Computed values

compound  symmetry  method  remark  calculated band gap [eV]
AlVO4  P3121  r²SCANh  -  4.96
Sn2OI2  C2/m  HSE06+D3  -  1.76
AlSbO4 (aluminium antimonate)  I4_1md  HSE06  -  3.57
Ho2MgZrO6  P2_1/c  HSE06  4f levels left out  6.32